First-principles data

Calculations on Sm3Tl5 (Cmcm) with r2SCAN yield a hyperbolic spectral bandwidth Δ(ħω) of 0.00 eV and a mean interband ε″ (800–2500 nm) of 41. Calculations on Ca4Al6O12S (I-43m) with r2SCAN yield a calculated band gap of 4.25 eV. Calculations on Mg2MoRh3 (P4/mmm) with r2SCAN yield a ρλ product along the least favorable axis of 9.55 ×10⁻¹⁶ Ω m². With r2SCAN, we obtain for ScMg2Zn (I4/mmm) a mean atomic volume of 20.2 Å³/atom. Calculations on MgCr2S4 (P-3m1) with r2SCAN+rVV10 yield a mean Cr spin magnetic moment including the spin polarization it induces of 3 μB. With r2SCAN, we obtain for Ba2MnPd3As4 (P-4m2) a Ba 5d partial density of states at the Fermi level per eV per Ba atom of 0.24, a Mn 3d partial density of states at the Fermi level per eV per Mn atom of 0.29, a Pd 4d partial density of states at the Fermi level per eV per Pd atom of 0.36, an As 4s partial density of states at the Fermi level per eV per As atom of 0.027 and an As 4p partial density of states at the Fermi level per eV per As atom of 0.45. Calculations on the Mössbauer signal from 121Sb nuclei in In3SbTe2 (Immm) with r2SCAN+rVV10 yield a Sb IS vs. InSb of -0.63 mm/s, an eQV_zz(Sb) of 1.33 mm/s, an EFG V_zz (Sb) of -3.04 ×10²¹ V/m² and an EFG asymmetry parameter η at the Sb site of 0.86. With r2SCAN, we obtain for Sc2PdSi3 (P6/mmm) an ε_1 at 633 nm of 3.5 and an ε_2 at 633 nm of 23.